First-principles data

Q: What does r2SCAN+rVV10 give for a-Si13B78H9 (mass density 1.985 g cm⁻³) (remark: a learned potential made the glass)?
A: The pressure is -5.3 GPa.

Q: What does r2SCAN+rVV10 give for a-C67B28Si5 (mass density 2.778 g cm⁻³) (remark: a learned potential made the glass)?
A: The pressure is 7.8 GPa.

Q: What does r2SCAN+rVV10 give for a-Si48N23H29 (mass density 2.464 g cm⁻³) (remark: a learned potential made the glass)?
A: The pressure is 6.0 GPa.

Task: estimate the r2SCAN+rVV10 result for a-C78H22 (mass density 1.914 g cm⁻³) (remark: a learned potential made the glass).
Answer: pressure -0.2 GPa

Q: What does r2SCAN+rVV10 give for a-Si58N42 (mass density 2.467 g cm⁻³) (remark: a learned potential made the glass)?
A: The pressure is -4.6 GPa.

Task: estimate the r2SCAN+rVV10 result for a-Si59N41 (mass density 2.867 g cm⁻³) (remark: a learned potential made the glass).
Answer: pressure 1.3 GPa

Task: estimate the r2SCAN+rVV10 result for a-C78B9Si8N5 (mass density 3.133 g cm⁻³) (remark: a learned potential made the glass; the glass is under strong stress).
Answer: pressure 10.6 GPa